a-InGaZnO (In:Ga:Zn = 10:1:1), O atom (bonded to 3 In; 3.06 Å from the defect) at an O vacancy holding one H (charge +1; as H on metal; the missing O was bonded to 2 In and 1 Ga; nearest metals Ga at 2.0 Å, In at 2.3 Å, In at 2.7 Å, Zn at 3.7 Å and Ga at 3.8 Å); r2SCAN (remark: such values missed their lab check; a learned potential made the glass); quadrupole coupling C_Q of ¹⁷O 5.42 MHz; field-gradient asymmetry η 0.36
Cl:Si0.5Ge0.5(100)-(2×1) with both atoms of every dimer singly Cl-terminated, surface Ge atom (bonded to Cl and 2 Ge, and to F of the adsorbate; 2.1 Å below the adsorbate-free surface's top heavy atom) beside reacted XeF2 (split into Xe (with no bond to the surface), F (on Ge and Si) and F (on Si)), surface concentration Γ = 0.82 nm⁻²; PBEsol ΔSCF on r²SCAN+rVV10 geometries (remark: its lab check passed, but had no case like this; one random arrangement of the alloy; a 3p hole stands in for the 3d one; other products may be lower); core-level Ge 3d5/2 binding energy (from the vacuum level of the adsorbate-free surface, calibrated to one measured line) 36.51 eV; core-level Ge 3d5/2 binding-energy shift (relative to the substrate's own line) 1.55 eV
β-ZrF4(100) bearing one additional ZrF4 unit, reaction Zr* + 4 F* + H2O(g) → ZrF3(OH)(g) + HF(g) at the added Zr atom (originally bonded to 6 F), 1.54 nm^2 surface supercell; rev-vdW-DF2//r²SCAN+rVV10 (remark: r2SCAN+rVV10 missed its lab check on which materials etch); overall reaction energy per atom removed 1.84 eV
a-Ga2O3, O atom (of a hydroxyl; neighbours Ga at 1.98 Å (which has 5 O), Ga at 2.01 Å (5 O); H at 0.970 Å; 0.97 Å from the defect) at interstitial H (charge -1; as a hydroxyl; nearest metals Ga at 2.4 Å, Ga at 2.5 Å, Ga at 2.8 Å, Ga at 3.0 Å and Ga at 3.0 Å); HSE06 on r²SCAN geometries (remark: such values missed their lab check; a learned potential made the glass; metals trap two of the electrons; includes a lasting rearrangement of the glass; the sign means little, as η is near 1); quadrupole coupling C_Q of ¹⁷O 6.99 MHz; field-gradient asymmetry η 0.85
wurtzite AlN, aluminum-site palladium, 1E20 defects/cc, defect charge -3, free-carrier scattering off; PBEsol (partly with r²SCAN force constants) + T-matrix and Boltzmann transport (remark: the same calculation in r2SCAN missed its lab check on dopants that give free carriers; the defect's scattering is probably a little low; from a small supercell, whose images affect the defect strongly; rough, as an atom is too loosely held to be harmonic); mean phonon-defect scattering rate from the force-constant change alone (2 THz) 2.8 ns⁻¹; mean phonon-defect scattering rate from the force-constant change alone (3 THz) 7.3 ns⁻¹; mean phonon-defect scattering rate from the force-constant change alone (4 THz) 23 ns⁻¹; mean phonon-defect scattering rate from the force-constant change alone (6 THz) 240 ns⁻¹; mean phonon-defect scattering rate from the force-constant change alone (8 THz) 190 ns⁻¹; mean phonon-defect scattering rate from the force-constant change alone (12 THz) 160 ns⁻¹
reaction Ir(cod)(Cp)* → Ir(cyclo[CCH2CH2CHCHCH2CH2CH])(Cp)* + H* on Ir(211) precovered with 7.7 O per nm², 1.82 nm² cell, cod: 1,5-cyclooctadiene; RPBE//rev-vdW-DF2 (remark: the barrier may be too high, as the path starts above the reactants' lowest state; the barrier may be too low, as DFT didn't follow the whole path; any barrier to entering the layer is left out; DFT didn't follow the whole path); energy of the transition state relative to the gas-phase reactant 1.91 eV
the aqueous cleavage of the Si-Si bond of SiH2(NH2)-SiH3 (a cluster model of silicon-rich nitride) by HF, 3 further explicit waters, etchant at 1 mol/L, associative path; LC-ωPBE-D3(BJ)/SMD//B3LYP-D4 (remark: this method missed its lab check; in ωB97M-V/SMD it lies below a neighboring minimum, so is no barrier from that side); Gibbs energy of the fourth transition state relative to the separated reactants (2 H transfers, 25 °C) 34.6 kJ/mol
Ru(CO)4 adsorbed on Ru/Si-terminated CsCl-type RuSi(110) precovered with 16.5 Ru per nm², cell cross-section 0.97 nm^2; rev-vdW-DF2 (remark: the program warned about an electronic state; an adsorbed state may be short-lived; it may split as it lands); net Bader charge on the adsorbate -1.27 e; work function change on adsorption 0.38 eV; highest harmonic wavenumber of the adsorbate 2015 cm-1
amorphous indium zinc oxide with an atomic In:Zn ratio of 1:5, O atom (bonded to 1 In and 3 Zn; to 2 In and 3 Zn without the defect; 2.86 Å from the defect) at an O vacancy holding one H (charge -1; as H on metal; the missing O was bonded to 4 Zn; nearest metals Zn at 1.7 Å, Zn at 1.8 Å, Zn at 1.9 Å, Zn at 2.1 Å and Zn at 3.2 Å); r2SCAN (remark: not checked against measurements; a learned potential made the glass; it may ionize in a larger cell; metals trap two of the electrons, and in HSE06 such forms are almost never as stable as charge +1; without the cell's charged background, about 0.2 eV higher per unit of positive charge; with the core hole its sign may differ); initial-state O 1s binding-energy shift (relative to its element's mean in the defect-free film) -0.22 eV; initial-state O 1s binding-energy shift (relative to the same atom without the defect) -0.26 eV
atomic N adsorbed on α-quartz SiO2(0001) with 9.7 F per nm², coverage 0.70 per nm², reacted: NO (with O from the surface, on Si); HSE06-D3//r²SCAN+rVV10 (remark: not checked against measurements; other products may be lower); reactive adsorption energy from the gas (negative if exothermic) -0.64 eV
diamond cubic Si, pair made of interstitial chromium and substitutional tin, charge +1, spin 5/2, about C2v symmetry, nucleus: Si with 4 Si at 2.33 to 2.42 Å and 1 Cr at 2.48 Å, 2.48 Å from the atom with the most spin, mean of 2 alike; PBEsol on HSE06 geometries (remark: the isotropic part lacks core polarization); isotropic ²⁹Si hyperfine coupling a 4.05 MHz; axial ²⁹Si hyperfine coupling b (A∥ = a + 2b) 1.08 MHz
CuCl(110), ligand transfer Cl* + BBr3 → Br* + BClBr2, which hands Br to a top Cu atom (originally bonded to 3 Cl), 1.60 nm² cell; ωB97M-V//r²SCAN+rVV10 (remark: not checked against measurements; the ligand ends on another atom; the whole slab distorted, so it may not be the real surface); reaction energy (from the separated reactants to the separated products) -0.24 eV
freestanding anatase-phase (I41/amd) TiO2 nanosheet with (110) faces and 12 cation layers, HF adsorbed on both faces, 1 per 25 Å² on each; PBEsol on r²SCAN+rVV10 geometries (remark: not checked against measurements); surface energy (mean of both faces, relative to the crystal and free HF at 0 K) 0.00 J/m²; energy change from the bare film (per HF taken up, negative if favorable) -1.889 eV
a bilayer of WSiGeN4 (N-Si-N-W-N-Ge-N from the bottom) on MoSi2N4 sliding from AbBcBbA BcCaCcB to AbBcBbA CaAbAaC stacking, sites lettered from the bottom, anions in capitals, strained to a common lattice; LDA (remark: not checked against measurements; the LDA lacks long-range dispersion); interlayer binding energy (in AbBcBbA CaAbAaC stacking) 9.58 meV/Å²
hexafluoroacetylacetone (enol) adsorbed on hydroxylated monoclinic HfO2(-111), with 2.3 terminal OH, 2.3 bridging OH and 2.3 H2O per nm², coverage 0.76 × 10¹⁴ cm⁻², molecular state; r²SCAN+rVV10 (remark: at best metastable, as a reacted form is lower in r2SCAN+rVV10; a bond of the surface opens); net Bader charge on the adsorbate -0.25 e; vacuum level shift on adsorption 0.52 eV
amorphous gallium zinc oxide with an atomic Ga:Zn ratio of 1:5, Ga atom (neighbours O at 1.90, 1.91, 1.92, 1.94 and 2.16 Å; nearest metal Zn at 2.75 Å; 4.41 Å from the defect) at an O vacancy (charge +1; the missing O was bonded to 1 Ga and 3 Zn; nearest metals Ga at 1.7 Å, Zn at 2.0 Å, Zn at 2.6 Å, Zn at 2.8 Å and Ga at 3.2 Å); HSE06 on r²SCAN geometries (remark: a learned potential made the glass; this form is never the stable one in HSE06); net s spin on the atom (in its PAW sphere) 0.001 electrons; net p spin on the atom (in its PAW sphere) 0.002 electrons; net d spin on the atom (in its PAW sphere) 0.001 electrons
Te adatom on free-standing monolayer 2H-WSe2; HSE06; most stable charge with Fermi level in mid gap 0.00 e; only stable charge 0.00 e
the reaction SiH2I2* → SiH2I* + I* on Si-terminated tetragonal MoSi2(112) precovered with 3.6 (Cp) per nm², 1.65 nm² cell; rev-vdW-DF2 (remark: this method missed its lab check on clean surfaces' barriers; the layer rearranges into a higher form than its reference, and a lower one may exist; the search may have missed a lower arrangement of the layer; the clean surface's cell may differ in width); energy of the transition state less that on the clean surface, both relative to the gas 1.12 eV
sapphire (Al2O3), pair made of aluminum-site zinc and oxygen-site carbon, charge -1, spin 1, about C1 symmetry, nucleus: O with 3 Al at 1.81 to 1.97 Å and 1 Zn at 2.16 Å, 2.64 Å from the atom with the most spin; HSE06; principal ¹⁷O hyperfine value (smallest in size) -14.4 MHz; principal ¹⁷O hyperfine value (middle in size) -15.2 MHz; principal ¹⁷O hyperfine value (largest in size) -32.7 MHz; core-polarization part of the isotropic ¹⁷O hyperfine coupling 4.80 MHz
Si4O5N2/Si(001) interface, Si atom (bonded to 1 H at 1.58 Å, 1 O at 1.66 Å, 1 F at 1.70 Å and 2 Si at 2.34 to 2.39 Å; bonded to the added F; 0.9 Å into the Si from the interface) at a regular Si-Si bond with added F (charge -1; 1.0 Å into the Si from the interface) in a stack; HSE06 (remark: one small model of the interface; atoms move off their sites; a bond of the stack has broken); intrinsic-atomic-orbital (IAO) charge of Si (ground state) 0.94 e
dissociation of adsorbed SiF2 into adsorbed SiF and F on the Co/Si-terminated CoSi2(110) surface; rev-vdW-DF2 (remark: this method missed its lab check); activation barrier from the adsorbed reactant 0.70 eV; energy of the transition state relative to the gas-phase reactant -1.24 eV
Si2CN4 [Aea2], Fe on Si's site; r2SCAN; Bader charge of the Fe atom (defect charge 0) 1.64 e; Bader charge of the Fe atom (defect charge -1) 1.64 e; Bader charge of the Fe atom (defect charge -2) 1.30 e
rock-salt ZnO with 1 Be for Zn in 16 formula units, stress-free, space group R3m; PBEsol (remark: not checked against measurements); lowest zone-center optical phonon (32-atom cell, no LO-TO splitting) 78 cm-1; highest zone-center optical phonon (32-atom cell, no LO-TO splitting) 742 cm-1
Ti2CN [I41/amd], interstitial nickel diffusion, chemically ordered alloy; r2SCAN; Bader charge of Ni (at the transition state) 0.09 e; magnetic moment of Ni (at the transition state) 0 μB; relaxation volume (at the transition state) 17.1 Å³; shortest Ni-N distance (at the transition state) 1.76 Å; shortest Ni-C distance (at the transition state) 1.82 Å; shortest Ni-Ti distance (at the transition state) 1.94 Å
reconstructed adsorbate-free β-Si3N4(0001), one impact of a neutral 50 eV Ar atom, off-normal angle 30°, line of incidence missing N at 1.7 Å below the top by 0.99 Å and Si at 1.9 Å below the top by 1.98 Å, substrate at 0 K, at the time of maximum projectile force; r2SCAN (remark: not checked against measurements; one trajectory, not a mean); potential energy (relative to the slab at rest and the projectile far away) 21.68 eV
near-interface H interstitial in HfSiO4/Si(001), 0.1 Å into the Si from interface 1, the upper (001) face of Si against HfSiO4, bonded to 1 O at charge +1, bonded to 1 Si at charge -1; r2SCAN (remark: one site in one model; includes a wider rearrangement of the stack; its rebonding leaves an atom further out short of a bond; not converged with the cell's size; its depth differs with its charge; the same calculation in HSE06 missed its lab check); effective correlation energy U (charge 0) -1.43 eV
Al/m-ZrO2(-111) (single adatom, clean surface); transition-state theory on HSE06//r²SCAN+rVV10 with r²SCAN+rVV10's prefactor (remark: the same calculation in r2SCAN+rVV10 missed its lab check on barriers); rate per path of hopping in the easiest direction (25 °C) 0.0011 s⁻¹; rate per path of hopping in the easiest direction (100 °C) 1.8 s⁻¹; rate per path of hopping in the easiest direction (250 °C) 8400 s⁻¹; rate per path of hopping in the easiest direction (400 °C) 910000 s⁻¹
the reaction Ru(cyclo[CCHCHCHCHCH])* → Ru* + cyclo[CCHCHCHCHCH]* on Al/Ru-terminated RuAl(110); harmonic transition-state theory on r²SCAN+rVV10//rev-vdW-DF2 (remark: the same calculation in rev-vdW-DF2 missed its lab check on barriers; an adsorbate's ring lies on the surface, and has nearly left its metal; the saddle has no imaginary mode on a rigid slab; the slab's lower magnetic state isn't used); log10 of the forward rate constant in s⁻¹ (200 °C) -1.5; log10 of the forward rate constant in s⁻¹ (300 °C) 1.0; log10 of the forward rate constant in s⁻¹ (400 °C) 2.7
slab of Ge(100)-(2×1) with one OH and one H bonded to every dimer, OH lining one side of the row and H the other, etch step (*Ge)2(*GeH)Ge(OH) + HCl(g) → (*Ge)(*GeH)GeCl(OH) + *GeH (HCl breaking the Ge-Ge back bond), reacting Ge with initial Ge–O 1.80 Å and Ge–Ge 2.44, 2.45, 2.52 Å, 2.45 Å bond cleaved, 1.28 nm² supercell; HSE06-D3(BJ)//r²SCAN+rVV10 with a ωB97M-V cluster correction (remark: not checked against measurements); reaction energy (from the separated reactants to the product) -0.13 eV
H-precovered Mo(110) (10.7 H per nm²) with adsorbed MoBr4, cell cross-section 1.12 nm^2; rev-vdW-DF2 (remark: this method missed its lab check on clean surfaces; it may split as it lands); adsorption energy (negative if bound) -5.01 eV
uncovered (111) face of aluminum, F atom (bonded to 2 Al of the surface; one of 2 alike) of reacted ClF3 (split into Cl (on Al) and 3 × F (on Al)), surface concentration Γ = 0.91 nm⁻²; PBEsol ΔSCF on r²SCAN+rVV10 geometries (remark: not checked against measurements; other products may be lower); core-level F 1s binding-energy shift (relative to F bonded to Cl in gaseous ClF3, a mean over 3 such atoms, after adding the adsorbate-free surface's work function) -3.47 eV
amorphous InGaZnO4 with a low mass density of 5.24 g cm⁻³, In atom (with a share of the trapped electrons; neighbours O at 2.10, 2.20, 2.25 and 2.63 Å; nearest metal In at 2.83 Å; 4.36 Å from the defect) at interstitial H (charge -1; as a hydroxyl; nearest metals Zn at 2.5 Å, Zn at 2.6 Å, In at 2.8 Å, Ga at 2.9 Å and Zn at 3.1 Å); r2SCAN (remark: not checked against measurements; a learned potential made the glass; the structure isn't a minimum in HSE06; metals trap two of the electrons, and in HSE06 such forms are almost never as stable as charge +1; without the cell's charged background, about 0.2 eV higher per unit of positive charge; with the core hole its sign may differ); initial-state In 1s binding-energy shift (relative to its element's mean in the defect-free film) 0.46 eV; initial-state In 1s binding-energy shift (relative to the same atom without the defect) 0.43 eV